First-principles data

gaseous SiH2(NMe2)2, name: bis(dimethylamino)silane | G0W0@ωB97X-D3(BJ)//ωB97X-D3(BJ) (remark: not checked against measurements) | binding energy of occupied level 11 counted down from the HOMO, degenerate levels counted once 20.3 eV | binding energy of occupied level 12 counted down from the HOMO, degenerate levels counted once 21.0 eV | binding energy of occupied level 13 counted down from the HOMO, degenerate levels counted once 22.9 eV | binding energy of occupied level 14 counted down from the HOMO, degenerate levels counted once 27.7 eV
gaseous GeF2(NH2)2, name: diaminodifluorogermane | G0W0@ωB97X-D3(BJ)//ωB97X-D3(BJ) (remark: not checked against measurements) | binding energy of occupied level 11 counted down from the HOMO, degenerate levels counted once 27.6 eV | binding energy of occupied level 12 counted down from the HOMO, degenerate levels counted once 36.3 eV